Calculations on TiAsTe [Immm] with r2SCAN+rVV10 yield an incompressibility of 92 GPa.

With r2SCAN, we obtain for Nb$_{7}$WMn$_{4}$Ge$_{2}$ [Pmm2] an incompressibility of 163 GPa.

Calculations on TeS2 [Ama2] with r2SCAN+rVV10 yield an incompressibility of 14 GPa.

With r2SCAN, we obtain for Co$_{2}$MnGe [Fm$\bar{3}$m] an incompressibility of 213 GPa.

With r2SCAN, we obtain for K2TiAs2 [Ibam] an incompressibility of 24 GPa.

With PBEsol, we obtain for ZrNb2Fe4Si [R3m] an incompressibility of 204 GPa.

Calculations on Fe$_{2}$BP [P2$_{1}$] with r2SCAN yield an incompressibility of 191 GPa.

With r2SCAN+rVV10, we obtain for BaTaNS2 [P4mm] an incompressibility of 82 GPa.

With r2SCAN, we obtain for Lu2BeO4 [C2/m] an incompressibility of 206 GPa.